Calculated properties

LDA predicts that the (112̄0) face of Mn₄GaC₂As (P6̄m2) (4.4 Å thick) has a theoretical bandgap of 0.00 eV.
PBEsol predicts that gallium at the silicon position (next to 2 Si) in Y₃Si₄ (Cmcm) (substitution level 1/16) has a unit-cell edge length a of 3.934 angstrom, a cell parameter along the b axis of 10.46 angstrom, a lattice parameter c of 13.56 angstrom, an average distance from the dopant site to its 2 nearest neighbors of 2.477 angstrom and a change in average atomic volume of 0.488 %.
HSE06 gives the (100) face of PdCu₈ (I4/mmm) (7.6 Å thick) (remark: doubtful: it includes the strain energy of another functional's geometry) a surface energy γ of 1.51 J/m².
r2SCAN+SOC gives Sn substituting for In (site 1 of 3) in Ti6TaIn5 (Cmmm) (10% Sn) an electronic density of states near the Fermi level (within about 0.4 eV) of 0.892 states/eV per atom.
PBEsol gives a (11-20) film of TiVC₂ (about 7 Å thick, orientation given in the ordered crystal's axes, with chromium in place of the outermost vanadium) a magnetic moment of 0.25 Bohr magnetons per atom.
PET-MAD-S 1.6 (machine-learned potential) predicts that the neutral silicon vacancy in Y₂Cu₃Si (Fmmm) (36 atoms per supercell, pure elements as reference) has a formation enthalpy of 2.25 eV.
PET-OMat-S (machine-learned potential) predicts that Au4Sn2Bi3 (C2/m) (remark: doubtful: it relaxed to a cell whose proportions differ from the given one's by over 8%) has a lowest optical phonon frequency at Γ (imaginary shown as negative) of 23.91 cm^-1.
HSE06 predicts that the (110) face of CsKPdH₂ (I4mm) (6.0 Å thick) has a surface energy γ of 0.14 J/m².
r2SCAN predicts that the (100) surface of Ca2In2Bi3 (C2/m) (8.1 Å film) has an electronic density of states near the Fermi level (within about 0.2 eV) of 0.662 states/eV per atom.
EV93 predicts that sulfur at the fluorine position (site 2 of 3) in FrY₂F₇ (Cmmm) (substitution level 1/21) (remark: doubtful: differences from other cells or methods may come from unequal k-meshes, smearings or other settings) has a largest atomic spin magnetic moment of 0.535 Bohr magnetons.
r2SCAN gives phosphorus at the antimony position (site 3 of 3) in In₂Ga₂AsSb₃ (Pm) (substitution level 1/12) a unit-cell edge length a of 7.198 angstrom, a cell parameter along the b axis of 4.345 angstrom, a lattice parameter c of 7.579 angstrom, an average distance from the dopant site to its 4 nearest neighbors of 2.497 angstrom and a change in average atomic volume of -2.117 %.
HSE06 gives Li substituting for Zn in ZnTa2N4 (I41/amd) (1 in 4) (remark: doubtful) a net spin magnetization integrated over the cell of 0.250 Bohr magnetons and a largest atomic spin magnetic moment of 0.030 Bohr magnetons.
In experiments on CdTe (zinc blende, F-43m), the electron affinity is 4.28 eV (300 K). r2SCAN+D3(BJ) gives the (010) surface of CdTe (Pbca) (18.4 Å film) a CBM depth below vacuum of 3.92 eV.
mBEEF gives GeTe (Fmmm) an electronic density of states near the Fermi level (within about 0.4 eV) of 0.281 states/eV per atom.
HSE06 predicts that LaBiIn₂O₆ (Pmn2₁) has a theoretical bandgap of 4.03 eV.
PBEsol predicts that lutetium at the yttrium position in Y₂IrPdC (P4/mmm) (substitution level 1/12) has an electronic density of states near the Fermi level (within about 0.4 eV) of 0.418 states/eV per atom.